{"compound": "Fe₄As₃PSe₄", "space_group": "P1", "method": "MACE-MPA-0 (machine-learned potential)", "cell volume per atom [Å^3/atom]": 15.4}
{"compound": "HfNi₃Zn₂(10-10)", "space_group": "P-3m1", "system": "10.8 Å slab", "method": "HSE06 hybrid DFT", "remark": "doubtful: it includes the strain energy of another functional's geometry", "specific surface energy [J m-2]": 1.90}
{"compound": "Ca₂TiPt₃Si₄", "space_group": "C222", "system": "Cu-on-Pt substitution (Cu_Pt) (4-fold site), substitution level 1/9", "method": "HSE06 hybrid DFT", "energy of substitution [eV]": 1.83}
{"compound": "TaMoS₂Se₂", "space_group": "P2/m", "method": "N12", "remark": "doubtful: it includes the strain energy of another functional's geometry", "formation energy from the elements [eV atom⁻¹]": -0.84}
{"compound": "In₃Te₄", "space_group": "R-3m", "system": "Co-on-In substitution (Co_In) (site 1 of 2), substitution level 1/12", "method": "DFT-LDA", "N(E) within ~0.4 eV of E_F [states/eV per atom]": 0.375}
{"compound": "Ga₆P₃As₂Sb", "space_group": "Cm", "system": "neutral vacant As site (Va_As) (site 1 of 2), 36-atom host supercell", "method": "r2SCAN meta-GGA", "mean outward relaxation of the nearest neighbours around the defect [angstrom]": -0.240, "max. displacement of host atoms [angstrom]": 0.955}
{"compound": "LaAgMoWO₈", "space_group": "I-4", "method": "DFT-LDA", "remark": "doubtful: it includes the strain energy of another functional's geometry", "enthalpy of mixing ΔH_mix from the I-4 end members LaAgMo₂O₈ and LaAgW₂O₈ [meV/atom]": -0.733}
{"compound": "Ti₄CuAl₅", "space_group": "P3m1", "system": "Cd-on-Al substitution (Cd_Al) (site 4 of 5), substitution level 1/20", "method": "HSE06 hybrid DFT", "N(E) within ~0.4 eV of E_F [states/eV per atom]": 0.498}
{"compound": "In2Al3P2As3", "space_group": "Imm2", "system": "neutral As-on-P antisite (next to 4 Al), 30-atom cell, from the pure elements", "method": "DFT (PBEsol)", "formation energy [eV]": 0.19}
{"compound": "ZnSiP2", "space_group": "C2", "method": "DFT (PBEsol)", "cell volume per atom [Å^3/atom]": 18.7}
{"compound": "Tl₂Pb₂Se₃", "space_group": "C2/m", "method": "PET-MAD-S 1.6 (machine-learned potential)", "cell volume per atom [Å^3/atom]": 32.3}
{"compound": "Ca₂Ta₂O₇", "space_group": "Fd-3m", "system": "Si-on-O substitution (Si_O) (next to 4 Ca), substitution level 1/28", "method": "r2SCAN meta-GGA", "computed largest eigenvalue gap in the neighborhood of the Fermi level [eV]": 1.935, "computed electronic gap between occupied and empty levels [eV]": 0.270}
{"compound": "Ba₅BiAs₂", "space_group": "I4/mcm", "system": "neutral vacant Bi site (Va_Bi), 32-atom host supercell, chemical potentials taken from the elemental phases", "method": "DFT (PBEsol)", "remark": "doubtful: it relaxed to a cell whose proportions differ from the given one's by over 8%", "formation energy [eV]": 3.36}
{"compound": "Sc₂HfZn₆(10-10)", "space_group": "P6/mmm", "system": "12.9 Å slab", "method": "HISS", "work function φ [eV]": 4.26}
{"compound": "KN₂O₂SF₅", "space_group": "P2₁/m", "system": "Se-on-S substitution (Se_S), substitution level 1/4", "method": "r2SCAN+rVV10", "remark": "doubtful: it includes the strain energy of another functional's geometry", "energy of substitution [eV]": 0.80}
{"compound": "Ni₂GaS₃(010)", "space_group": "Cc", "system": "10.8 Å slab", "method": "r2SCAN meta-GGA", "work function φ [eV]": 5.52}
{"compound": "Ru₄Co", "space_group": "R-3m", "method": "DFT (PBEsol)", "S-wave velocity of the polycrystalline material [km/s]": 3.904, "Debye temperature from elastic wave velocities [K]": 550.8}
{"compound": "Zn₂SnSe₄", "space_group": "P-42m", "system": "neutral Zn interstitial (Znᵢ), 28-atom host supercell", "method": "HLE16", "remark": "doubtful", "computed largest eigenvalue gap in the neighborhood of the Fermi level [eV]": 0.904}
{"compound": "Y₅AgSe₂S₂", "space_group": "C2/m", "method": "r2SCAN meta-GGA", "theoretical density [g/cm3]": 5.530, "average nearest-neighbor distance ⟨d_NN⟩ [angstrom]": 2.805, "cell length a [angstrom]": 13.56, "lattice constant b [angstrom]": 3.970, "c-axis length [angstrom]": 9.991, "conventional-cell β [degrees]": 120.2}
{"compound": "Ca₂CdAsBi(100)", "space_group": "Cmc2₁", "system": "4.5 Å slab", "method": "DFT (PBEsol)", "specific surface energy [J m-2]": 0.68}
{"compound": "Nb₂Cu₃Al", "space_group": "P6₃/mmc", "system": "Hf-on-Nb substitution (Hf_Nb), substitution level 1/12", "method": "PET-OMat-S (machine-learned potential)", "energy of substitution [eV]": -0.24}
{"compound": "IrPt2Sn4", "space_group": "R-3m", "system": "(11-20) surface, 10.6 Å film", "method": "HSEsol", "remark": "doubtful: it includes the strain energy of another functional's geometry", "specific surface energy [J m-2]": 1.27}
{"compound": "LaNiAl", "space_group": "P21/c", "system": "Cd substituting for Al, 1 in 8", "method": "r2SCAN+SOC", "remark": "doubtful: it includes the strain energy of another functional's geometry", "energy of substitution [eV]": 0.82}
{"compound": "Ta₂Co₂AlSb(110)", "space_group": "I-42d", "system": "8.2 Å slab", "method": "HSEsol+SOC", "remark": "doubtful: it includes the strain energy of another functional's geometry", "specific surface energy [J m-2]": 2.74}